DFT results

Compound, Symmetry, Case, Functional, Remark, Result
Al2As3F15, P31m, -, DFT-r2SCAN, -, G 14 GPa; modulus of elasticity 36 GPa
GeS₂(110) surface, I4̄2d, -, DFT-r2SCAN, -, E_surf 0.49 J m⁻²
Cu₅Li₃Na₃F₂₁, P321, -, r2SCAN+U, -, atomic volume 12.5 Å3/atom
CuNiO3, R3c, (01-15) surface, DFT-r2SCAN, may be polar, E_surf 1.40 J m⁻²
BiAl₅P₄, I4̄, -, r2SCAN+rVV10, -, calculated min. direct gap 1.74 eV
Fe₃Ti₃N, Fd3̄m, -, BEEF-vdW, -, crystallographic density Dx 6.25 g/cm³; electronic density of states at the Fermi level N(EF) 0.41 per eV per atom
Mn2InTiTe5, P21/m, -, r2SCAN+rVV10, the magnetic order is undecided, magnetization M 1.05 μB per atom
cubic La₂O₃, -, -, DFT-r2SCAN, -, G 43 GPa; modulus of elasticity 114 GPa
Ge₂Si, P3̄m1, -, DFT-r2SCAN, -, magnetization M 0.00 μB per atom
SnHgAs₂, R3̄m, -, r2SCAN+rVV10, -, magnetization M 0.00 μB per atom
Mg2PtTe, R-3m, -, DFT-r2SCAN, -, crystallographic density Dx 6.92 g/cm³; energy above the convex hull of competing phases 451 meV/atom; cohesive energy (E_coh) 3.38 eV atom⁻¹; electronic density of states at the Fermi level N(EF) 0.24 per eV per atom
AlB, P3̄m1, -, DFT-r2SCAN, -, atomic volume 10.6 Å3/atom
BaCdInBi2, I-4m2, (112) surface, r2SCAN+rVV10, -, E_surf 0.31 J m⁻²
VHfMgN₃, C2/m, -, DFT-r2SCAN, -, formation energy per atom -1.48 eV atom⁻¹
PdCr₄, I4/mmm, -, r2SCAN+rVV10, -, bulk elastic modulus 120 GPa
Mn₃ZnCuLiO₈, P2₁3, element: Li, r2SCAN+U, -, "average lithium binding energy 4.12 eV; average voltage for full Li extraction 4.12 V; volume expansion on Li insertion, relative to the empty host 2.2 %; energy above the convex hull of competing phases for the host emptied of all lithium 37 meV/atom; largest strain induced by complete lithium deinsertion 3.9 %"
TaAlNiO₆, P4₂nm, -, r2SCAN+U, -, atomic volume 9.8 Å3/atom
Pd₂NiO₃, C2/c, -, r2SCAN+U, -, magnetization M 0.00 μB per atom
MnYGe, P4/nmm, -, DFT-r2SCAN, -, maximum magnetic moment on an individual atom 3.78 μ_B; Js 0.00 T; absolute DOS spin polarization at EF 0.00 %; energy change from FM to the most stable non-FM ordering -114.7 meV per magnetic atom
Ni₂CuSr₄LiN₄, Cmmm, spin polarization neglected, DFT-r2SCAN, -, formation energy per atom -0.56 eV atom⁻¹
Os₂Si, P6₃/mmc, -, DFT-r2SCAN, -, crystallographic density Dx 16.74 g/cm³; energy above the convex hull of competing phases 227 meV/atom; cohesive energy (E_coh) 6.99 eV atom⁻¹; electronic density of states at the Fermi level N(EF) 0.62 per eV per atom
AlIn₂O₄, R3̄m, -, "PET-MAD, harmonic, on a structure that the potential relaxed and DFT didn't", -, "lowest zone-center optical phonon frequency (MLIP, imaginary shown as negative) 40 1/cm; maximum phonon frequency at Γ from a machine-learned interatomic potential (no NAC) 752 1/cm; lowest phonon frequency at cell-doubling wavevectors from a machine-learning potential (negative if imaginary) 27 1/cm; imaginary soft-mode frequency from an ML potential (most negative value, 0 if none) 0 1/cm; highest phonon wavenumber calculated with a machine-learning force field 752 1/cm; average phonon frequency from a machine-learning interatomic potential 370 1/cm"
CrYS₃, Pnma, -, DFT-HSE06, -, calculated min. direct gap 1.34 eV
MnMoF5, C2/c, -, r2SCAN+U, the magnetic order is undecided, maximum magnetic moment on an individual atom 4.16 μ_B; Js 0.23 T; energy change from FM to the most stable non-FM ordering -7 meV per magnetic atom